- AuCuMn2Sb2 (Cm): MACE-MPA-0 (machine-learned potential) Hill shear modulus 16.70 GPa, E_VRH 46.05 GPa
- Nb4VN5 (P-6m2): LDA density of states within about 0.2 eV of the Fermi energy 0.145 states/eV per atom
- Ta2TiMoS8 (Pmm2), +1% biaxial strain in the (010) plane, other dimensions held: optB88-vdW density of states within about 0.4 eV of the Fermi energy 0.638 states/eV per atom, ΔE vs. the undeformed cell 3.106 meV/atom, mean in-plane stress σ_∥ (positive = tensile) 2.386 GPa
- marcasite-type RuTe2 (Pnnm): PBE calculated energy band gap 0.34 eV [observed: RuTe2 (phase not stated): band gap 0.25 eV]
- Ag2TiWO6 (R3): PBEsol calculated energy band gap 1.71 eV
- Ga2Al2N3As (Pm): PET-OMat-S (machine-learned potential) E_f -0.53 eV atom⁻¹
- Cd2Ga2O5 (P-3m1), at 4 GPa: LDA minimum optical phonon frequency ω_min at the Γ point (imaginary modes negative) 57.92 cm-1
- BiSb (P4/mmm), started as P4/mmm: PBEsol+D3(BJ) (remark: doubtful) ⟨v_F⟩ 12.90 10⁵ m/s
- Sr3SiSe (P3m1): PET-OMat-S (machine-learned potential) volume per atom 35.5 A^3/atom
- Ba2EuCd3O6 (P6322): PBE+U calculated lowest unoccupied minus highest occupied band energy on the Brillouin-zone sampling grid (can exceed the band gap, 0 if smaller than 0.1 eV) 0.00 eV
- anti-La2O3-type Mg3Sb2, -0.5% biaxial strain in the (11-20) plane: PET-OMat-S (machine-learned potential) minimum optical phonon frequency ω_min at the Γ point (imaginary modes negative) 72.06 cm-1
- ordered Cd0.25Zn0.75S (P3m1): Stillinger-Weber (force field) Hill shear modulus 31.37 GPa, E_VRH 83.35 GPa, C11 128.4 GPa, C12 57.03 GPa, C13 57.04 GPa, C33 128.9 GPa
- TiTe2, two-dimensional crystal: PBE (remark: doubtful) work function φ 4.88 eV
- Li4CaN2 (I41/amd), -2.4% biaxial strain in the (001) plane: PBEsol a-axis length 3.649 Å, c 25.61 Å, ρ 1.867 g/cm3, mean nearest-neighbor separation 1.986 Å, shortest Li–neighbor distance in the first coordination shell 1.826 Å, longest Li bond length in the first coordination shell 2.153 Å
- ZrNbN2 (I41/amd), +2% biaxial strain in the (001) plane: LDA ε_⊥ (normal to the (001) plane) -0.717 %
- InGa3S4 (P3m1), +2% biaxial strain in the (0001) plane: GW (G0W0@PBE) calculated energy band gap 1.87 eV